crystal & space group & case & theory & remark & result \\
\hline
Ruddlesden-Popper Sr2TiO4 & I4/mmm & Cl on O's site, site 4e at 0 0 0.16 & HSE & - & charge-state transition level (0/+) referenced to the VBM 3.52 eV; donor ionization energy (0/+) 0.00 eV \\
K2HfH6 & P-62m & tantalum atom occupying a hafnium lattice site (Ta(Hf)) & r2SCAN with HSE06 band edges & - & charge-state transition level (0/+) referenced to the VBM 3.97 eV; donor ionization energy (0/+) 0.91 eV; acceptor ionization energy (−/0) 4.35 eV; charge-state transition level (−/0) under the CBM 0.53 eV \\
AgCuInGaTe4 & I-4 & silver vacancy (V(Ag)) & DD-RSH-CAM & - & acceptor ionization energy (−/0) 0.03 eV; charge-state transition level (−/0) under the CBM 1.37 eV \\
AlSnSbO6 & P-31c & interstitial hydrogen (H(i)) & r2SCAN with HSE06 band edges & - & charge-state transition level (0/+) referenced to the VBM 3.53 eV; donor ionization energy (0/+) 0.03 eV \\
BiTaO4 (bismuth tantalate) & Pnna & tungsten atom occupying a tantalum lattice site (W(Ta)) & HSE & - & charge-state transition level (0/+) referenced to the VBM 3.44 eV; donor ionization energy (0/+) 1.01 eV \\
rutile hafnium oxide & - & nitrogen atom occupying an oxygen lattice site (N(O)) & HSE & further charges may be stable & acceptor ionization energy (−/0) 1.94 eV; charge-state transition level (−/0) under the CBM 3.70 eV \\
MgZnSn2As4 & I-4 & interstitial hydrogen (H(i)) & r2SCAN+rVV10 with HSE06 band edges & further charges may be stable & charge-state transition level (−/+) referenced to the VBM 0.91 eV; charge-state transition level (−/+) under the CBM 0.06 eV \\
RbCdCl3 & Pnma & Mn on Cd's site & r2SCAN+rVV10 with HSE06 band edges & - & charge-state transition level (+/2+) referenced to the VBM 0.47 eV; charge-state transition level (+/2+) under the CBM 4.65 eV; charge-state transition level (0/+) referenced to the VBM 1.42 eV; donor ionization energy (0/+) 3.69 eV \\
InSb2S4Cl & C2/m & tellurium atom occupying an antimony lattice site (Te(Sb)), crystallographic site 4i, (x, y, z) = (0.2, 0, 0.1) & r2SCAN+rVV10 with HSE06 band edges & - & charge-state transition level (−/+) referenced to the VBM 1.48 eV; charge-state transition level (−/+) under the CBM 0.72 eV \\
HgZn3Te4 & Pmn21 & N on Te's site, site 4b at 0.24 0.66 0.36 & r2SCAN+rVV10 with HSE06 band edges & - & acceptor ionization energy (−/0) 0.05 eV; charge-state transition level (−/0) under the CBM 1.59 eV \\
SrTiO3 (strontium titanate) & R-3c & strontium vacancy (V(Sr)) & r2SCAN with HSE06 band edges & further charges may be stable; By its imaginary polar vibration the perfect crystal would distort at 0 K, and these numbers are for the undistorted form & charge-state transition level (2−/2+) referenced to the VBM 0.52 eV; charge-state transition level (2−/2+) under the CBM 2.88 eV \\
La2W2O9 & P-1 & W vacancy, site 2i at 0.22 0.94 0.27 & r2SCAN with HSE06 band edges & - & charge-state transition level (−/+) referenced to the VBM 1.80 eV; charge-state transition level (−/+) under the CBM 2.69 eV; charge-state transition level (2−/−) referenced to the VBM 2.24 eV; charge-state transition level (2−/−) under the CBM 2.25 eV; charge-state transition level (3−/2−) referenced to the VBM 2.60 eV; charge-state transition level (3−/2−) under the CBM 1.89 eV \\
Ba3HfF10 & Cmcm & interstitial H & HSE & - & charge-state transition level (−/+) referenced to the VBM 5.99 eV; charge-state transition level (−/+) under the CBM 2.96 eV \\
rhombohedral aluminum carbide & - & silicon atom occupying an aluminum lattice site (Si(Al)), Wyckoff 6c, x = 0, y = 0, z = 0.13 & HSE & further charges may be stable & charge-state transition level (0/+) referenced to the VBM 2.14 eV; donor ionization energy (0/+) 0.02 eV \\
Sr2ZnP2 & Cmc2_1 & phosphorus vacancy (V(P)), 4a position with (x, y, z) = (0, 0.44, 0.8) & r2SCAN+rVV10 with HSE06 band edges & further charges may be stable & charge-state transition level (+/2+) referenced to the VBM 0.58 eV; charge-state transition level (+/2+) under the CBM 0.96 eV; charge-state transition level (0/+) referenced to the VBM 1.15 eV; donor ionization energy (0/+) 0.40 eV; acceptor ionization energy (−/0) 1.43 eV; charge-state transition level (−/0) under the CBM 0.12 eV \\
CuAlGeS4 & I-4 & germanium-on-aluminum antisite defect (Ge(Al)) & r2SCAN with HSE06 band edges & - & charge-state transition level (0/+) referenced to the VBM 1.99 eV; donor ionization energy (0/+) 0.98 eV; acceptor ionization energy (−/0) 2.17 eV; charge-state transition level (−/0) under the CBM 0.81 eV \\